First-principles data

compound & system & method & remark & result \\
\hline
amorphous In-Ga-Zn-O (In:Ga:Zn = 2:2:1) & O atom (bonded to 2 In and 1 Ga; 3.12 Å from the defect) at interstitial H (charge +1; as a hydroxyl; nearest metals Zn at 2.4 Å, Zn at 2.4 Å, In at 2.7 Å, In at 3.4 Å and Ga at 3.5 Å) & r2SCAN & such values missed their lab check; a learned potential made the glass & C_Q(¹⁷O) 4.04 MHz; quadrupolar asymmetry parameter η$_{Q}$ 0.56 \\
In-doped Si$_{3}$Ge (P-4m2, 1.56% of Ge sites substituted, 1.9×10²⁰ cm⁻³) & ordered alloy, periodic array of neutral dopants, at the undoped r2SCAN lattice, no spin-orbit coupling & LAK on r2SCAN geometries & not checked against measurements & energy of the conduction valley at 0.33 of the way from Γ to Z relative to the band edge (undoped host) 0.156 eV; change on doping in the energy of the conduction valley at 0.33 of the way from Γ to Z relative to the band edge -0.002 eV \\
one Zn atom on free-standing pristine monolayer 1T-PtSe2 & - & rev-vdW-DF2 on r2SCAN+rVV10 geometries & not checked against measurements & through-plane migration barrier across the sheet from the deepest site 2.13 eV \\
indium gallium oxide (amorphous, 2 In per 1 Ga) & O atom (bonded to 2 In and 1 Ga; 2.92 Å from the defect) at an O vacancy (charge 0; the missing O was bonded to 2 In and 1 Ga; nearest metals In at 1.7 Å, In at 1.7 Å, Ga at 2.6 Å, Ga at 3.1 Å and Ga at 3.3 Å) & HSE06 on r2SCAN geometries & such values missed their lab check; a learned potential made the glass; it may ionize in a larger cell & C_Q(¹⁷O) 5.48 MHz \\